First-principles data

| Crystal | Space group | Case | Method | Remark | Result | lab value |
|---|---|---|---|---|---|---|
| intermetallic W5Mo7 | P2/m | biaxial ε∥ = -1%, (001) plane | r²SCAN-L | doubtful | average DOS within approximately ±0.4 eV of the Fermi level 0.542 states/eV per atom | - |
| ordered TiS0.5Se1.25Te0.25 | P3m1 | - | DFT-LDA | - | average DOS within approximately ±0.4 eV of the Fermi level 0.421 states/eV per atom | - |
| intermetallic VWIr10 | Imm2 | - | DFT (r2SCAN) | - | average DOS within approximately ±0.4 eV of the Fermi level 0.814 states/eV per atom | - |
| NbWCu2Al4 | C222 | C222 order | DFT (PBEsol) | - | average DOS within approximately ±0.4 eV of the Fermi level 0.601 states/eV per atom; max. Γ phonon freq. (computed cell) 422.9 cm^-1; energy per atom referenced to the C2 atomic arrangement 1.444 meV atom⁻¹ | - |
| cobaltous oxide (CoO) | F-43m | parallel spin alignment | DFT-LDA | - | average DOS within approximately ±0.4 eV of the Fermi level 1.097 states/eV per atom; spin polarization ratio near the Fermi energy 20.08 %; largest on-site spin moment 1.305 μB | CoO (rock salt, Fm-3m): ordered moment 3.8 μB (for Co) |
| HfZr2Ru4Ge2Si2 | Immm | - | r²SCAN-L | - | average DOS within approximately ±0.4 eV of the Fermi level 0.618 states/eV per atom | - |
| Hf3TaS2Te5Se | Pm | biaxial ε∥ = -3%, (010) plane | MS-B86bl | - | average DOS within approximately ±0.4 eV of the Fermi level 0.382 states/eV per atom | - |
| LaMnSiN | P4/nmm | no spin | DFT (PBEsol) | - | average DOS within approximately ±0.4 eV of the Fermi level 0.723 states/eV per atom; ΔE vs. FM start 138.9 meV per Mn atom | - |
| intermetallic Nb2Ir3Ru3 | P-3m1 | - | DFT-LDA | - | average DOS within approximately ±0.4 eV of the Fermi level 0.951 states/eV per atom | - |
| Hf4NbS8Te2 | P3m1 | - | r²SCAN+rVV10 | - | average DOS within approximately ±0.4 eV of the Fermi level 0.283 states/eV per atom | - |
| InGaNAs | Pmm2 | - | rSCAN | - | average DOS within approximately ±0.4 eV of the Fermi level 0.057 states/eV per atom | - |
| TiCo2Ge | Pm-3m | - | SOGGA | - | average DOS within approximately ±0.4 eV of the Fermi level 0.900 states/eV per atom; spin polarization ratio near the Fermi energy -6.89 %; largest on-site spin moment 0.874 μB | - |